First-principles data

crystal & case & functional & remark & result \\
\hline
bare Ti(0001) surface & ordered monolayer of the phosphonic acid C10H6F17O3P (R-PO(OH)2 → RPO3H* + ½ H2, R = 1H,1H,2H,2H-perfluorodecyl), molecules packed at 2.25 per nm², 1 to a cell & rev-vdW-DF2 & not checked against measurements; r2SCAN+rVV10's magnetism here may be an artefact; without spin, though the layer may be magnetic & reaction energy per molecule (from the uncoated surface and the gas, negative if favourable) -4.82 eV; reaction energy per area (from the uncoated surface and the gas, negative if favourable) -10.8 eV/nm² \\
pristine NiAl(110) & ordered monolayer of the phosphonic acid C10H6F17O3P (R-PO(OH)2 → RPO3H* + ½ H2, R = 1H,1H,2H,2H-perfluorodecyl), molecules packed at 3.46 per nm², 2 to a cell & optB88-vdW on rev-vdW-DF2 geometries & not checked against measurements & reaction energy per molecule (from the uncoated surface and the gas, negative if favourable) -3.54 eV \\
Al2O3(1-102) (α phase, clean surface) & ordered monolayer of the phosphonic acid C6H7O3P (R-PO(OH)2 → RPO3H* + H*, R = phenyl, H* on a surface anion), molecules packed at 4.11 per nm², 2 to a cell & BEEF-vdW on rev-vdW-DF2 geometries & not checked against measurements; protons moved, so the layer isn't quite the equation's product & reaction energy per molecule (from the uncoated surface and the gas, negative if favourable) -3.72 eV \\
bare Ir(111) surface & ordered monolayer of the thiol C11H22S (R-SH → RS* + ½ H2, R = undec-10-enyl), molecules packed at 3.93 per nm², 1 to a cell & optB88-vdW on rev-vdW-DF2 geometries & not checked against measurements; a thicker slab probably binds a little more strongly & reaction energy per molecule (from the uncoated surface and the gas, negative if favourable) -2.88 eV \\
bare Pt(111) surface & ordered monolayer of the alcohol C12H26O (R-OH → RO* + ½ H2, R = dodecyl), molecules packed at 4.28 per nm², 2 to a cell & BEEF-vdW on rev-vdW-DF2 geometries & not checked against measurements & reaction energy per molecule (from the uncoated surface and the gas, negative if favourable) -0.10 eV; work function of the uncoated surface 5.92 eV \\
pristine RuAl(110) & ordered monolayer of the thiol C11H22S (R-SH → RS* + ½ H2, R = undec-10-enyl), molecules packed at 3.99 per nm², 1 to a cell & BEEF-vdW on rev-vdW-DF2 geometries & not checked against measurements; r2SCAN+rVV10's magnetism here may be an artefact & reaction energy per molecule (from the uncoated surface and the gas, negative if favourable) -2.48 eV; work function of the uncoated surface 4.91 eV \\
Si(111), with one H on each top Si atom & ordered monolayer of the alkene C13H24 (Si-H* + R-CH=CH2 → Si-CH2CH2R*, R = undec-10-enyl), 3.13 molecules per nm², 2 per cell & rev-vdW-DF2 & not checked against measurements & reaction energy per molecule (from the uncoated surface and the gas, negative if favourable) -2.16 eV; reaction energy per area (from the uncoated surface and the gas, negative if favourable) -6.7 eV/nm² \\
clean monoclinic ZrO2(-111) & ordered monolayer of the phosphonic acid C6H2F5O3P (R-PO(OH)2 → RPO3H* + H*, R = pentafluorophenyl, H* on a surface anion), molecules packed at 2.25 per nm², 1 to a cell & BEEF-vdW on rev-vdW-DF2 geometries & not checked against measurements; protons moved, so the layer isn't quite the equation's product & reaction energy per molecule (from the uncoated surface and the gas, negative if favourable) -3.12 eV \\
bare Al(111) surface & ordered monolayer of the thiol C11H25NS (R-SH → RS* + ½ H2, R = 11-aminoundecyl), molecules packed at 4.15 per nm², 2 to a cell & optB88-vdW on rev-vdW-DF2 geometries & not checked against measurements; a thicker slab binds a little more weakly & reaction energy per molecule (from the uncoated surface and the gas, negative if favourable) -2.56 eV \\
bare Co(0001) surface & ordered monolayer of the carboxylic acid C13H23F3O2 (R-COOH → RCOO* + ½ H2, R = 12,12,12-trifluorododecyl), molecules packed at 3.81 per nm², 1 to a cell & BEEF-vdW on rev-vdW-DF2 geometries & not checked against measurements & reaction energy per molecule (from the uncoated surface and the gas, negative if favourable) -1.53 eV; work function of the uncoated surface 5.14 eV \\
bare WC(0001), ending in W & ordered monolayer of the carboxylic acid C11H5F17O2 (R-COOH → RCOO* + ½ H2, R = 1H,1H,2H,2H-perfluorodecyl), molecules packed at 2.28 per nm², 1 to a cell & r²SCAN+rVV10 on rev-vdW-DF2 geometries & not checked against measurements; a carboxylate has bent over, and binds through its carbon too & reaction energy per molecule (from the uncoated surface and the gas, negative if favourable) -2.59 eV \\
hexagonal La2O3, clean (0001) surface & ordered monolayer of the sulfonic acid C4H10O3S (R-SO3H → RSO3* + H*, R = butyl, H* on a surface anion), molecules packed at 3.74 per nm², 2 to a cell & BEEF-vdW on rev-vdW-DF2 geometries & not checked against measurements; includes a rearrangement of the surface & reaction energy per molecule (from the uncoated surface and the gas, negative if favourable) -2.50 eV \\
bare Rh(111) surface & ordered monolayer of the carboxylic acid C7HF5O2 (R-COOH → RCOO* + ½ H2, R = pentafluorophenyl), molecules packed at 4.02 per nm², 2 to a cell & optB88-vdW on rev-vdW-DF2 geometries & not checked against measurements & reaction energy per molecule (from the uncoated surface and the gas, negative if favourable) -1.71 eV \\
bare Au(111) & ordered monolayer of the carboxylic acid C8H8O2 (R-COOH → RCOO* + ½ H2, R = benzyl), 4.58 molecules per nm², 2 per cell & BEEF-vdW on rev-vdW-DF2 geometries & not checked against measurements; without the herringbone reconstruction & reaction energy per molecule (from the uncoated surface and the gas, negative if favourable) 0.32 eV; work function of the uncoated surface 5.38 eV \\
bare Nb(110) surface & ordered monolayer of the carboxylic acid C7H6O2 (R-COOH → RCOO* + ½ H2, R = phenyl), molecules packed at 3.72 per nm², 2 to a cell & rev-vdW-DF2 & not checked against measurements; a carboxylate has bent over, and binds through its carbon too & reaction energy per molecule (from the uncoated surface and the gas, negative if favourable) -3.43 eV; reaction energy per area (from the uncoated surface and the gas, negative if favourable) -12.8 eV/nm² \\
bare AlN(10-10) & ordered monolayer of the thiol C12H10S (R-SH → RS* + H*, R = biphenyl-4-yl, H* on a surface anion), 2.59 molecules per nm², 2 per cell & BEEF-vdW on rev-vdW-DF2 geometries & not checked against measurements & reaction energy per molecule (from the uncoated surface and the gas, negative if favourable) -3.20 eV \\
bare Ag(111) surface & ordered monolayer of the phosphonic acid C2H7O3P (R-PO(OH)2 → RPO3H* + ½ H2, R = ethyl), molecules packed at 3.47 per nm², 1 to a cell & optB88-vdW on rev-vdW-DF2 geometries & not checked against measurements & reaction energy per molecule (from the uncoated surface and the gas, negative if favourable) -1.38 eV \\
bare tetragonal SrTiO3(001), SrO-ended & ordered monolayer of the sulfonic acid C8H18O3S (R-SO3H → RSO3* + H*, R = octyl, H* on a surface anion), molecules packed at 3.3 per nm², 1 to a cell & r²SCAN+rVV10 on rev-vdW-DF2 geometries & not checked against measurements & reaction energy per molecule (from the uncoated surface and the gas, negative if favourable) -3.62 eV \\
bare β-Ga2O3(010) & ordered monolayer of the thiol C12H26S (R-SH → RS* + H*, R = dodecyl, H* on a surface anion), 2.91 molecules per nm², 2 per cell & BEEF-vdW on rev-vdW-DF2 geometries & not checked against measurements; the uncoated surface has a lower, rebuilt form & reaction energy per molecule (from the uncoated surface and the gas, negative if favourable) -2.73 eV \\
pristine MgO(100) & ordered monolayer of the sulfonic acid C8H18O3S (R-SO3H → RSO3* + H*, R = octyl, H* on a surface anion), molecules packed at 3.25 per nm², 2 to a cell & r²SCAN+rVV10 on rev-vdW-DF2 geometries & not checked against measurements & reaction energy per molecule (from the uncoated surface and the gas, negative if favourable) -2.87 eV \\
clean rutile GeO2 (110) surface & ordered monolayer of the amine C12H27N (R-NH2 → RNH2*, R = dodecyl), molecules packed at 3.74 per nm², 2 to a cell & r²SCAN+rVV10 on rev-vdW-DF2 geometries & not checked against measurements; sensitive to the slab's thickness & reaction energy per molecule (from the uncoated surface and the gas, negative if favourable) -2.62 eV \\
bare Re(0001) & ordered monolayer of the phosphonic acid C8H19O3P (R-PO(OH)2 → RPO3H* + ½ H2, R = octyl), 3.81 molecules per nm², 1 per cell & r²SCAN+rVV10 on rev-vdW-DF2 geometries & not checked against measurements & reaction energy per molecule (from the uncoated surface and the gas, negative if favourable) -3.09 eV; work function of the uncoated surface 5.18 eV \\
bare W(110) surface & ordered monolayer of the phosphonic acid C11H23O3P (R-PO(OH)2 → RPO3H* + ½ H2, R = undec-10-enyl), molecules packed at 4.72 per nm², 1 to a cell & optB88-vdW on rev-vdW-DF2 geometries & not checked against measurements & reaction energy per molecule (from the uncoated surface and the gas, negative if favourable) -4.14 eV \\
clean rutile TiO2 (110) surface & ordered monolayer of the thiol C7H8S (R-SH → RS* + H*, R = benzyl, H* on a surface anion), molecules packed at 2.61 per nm², 1 to a cell & optB88-vdW on rev-vdW-DF2 geometries & not checked against measurements; sensitive to the slab's thickness & reaction energy per molecule (from the uncoated surface and the gas, negative if favourable) -1.35 eV \\